DFT results

tungsten mononitride (WN) (No. 186), neutral V_N, 36-atom supercell, N-rich conditions by r²SCAN (remark: doubtful: it includes the strain energy of another functional's geometry) → formation enthalpy 1.73 eV
LaTiGe₂ (No. 63), neutral La_Ti, periodic cell with 32 atoms by PBEsol → DOS within ~0.4 eV of EF 0.684 states/eV per atom
Co₃Al₈ (No. 12), (100) slab, film thickness 12.1 Å by LDA → average distance from each atom to its closest neighbor 2.406 Å, slab thickness d between the centres of the outermost atoms 11.05 Å, minimum nearest-neighbour distance 2.376 Å
InGa2Al3P6 (Cm) by PET-OMat-S (machine-learned potential) → E_form -0.48 eV per atom
AlPN₂, Ge_Al in a sheet, 25% Ge doping by PBEsol → calculated largest gap near EF 0.881 eV, calculated E_LUMO − E_HOMO 0.000 eV
NbSnS₂Se₂ (No. 6), freestanding sheet, 1L nanosheet by r2SCAN+rVV10 (remark: doubtful: it includes the strain energy of another functional's geometry) → E_form -0.69 eV per atom
K₂TaNbO₆ (No. 38), neutral V_O (site 3 of 5), periodic cell with 30 atoms by r²SCAN (remark: doubtful: the moment doesn't fit the electron count, so bands are partly filled on this k-mesh) → calculated largest gap near EF 1.713 eV, calculated E_LUMO − E_HOMO 0.000 eV [experiment: undoped KTa0.5Nb0.5O3 (alloy): band gap = 3.6 eV]
1T-hafnium diselenide, freestanding sheet, layer count 4 by PBE+D3(BJ) → energy of cleavage 0.46 J/m^2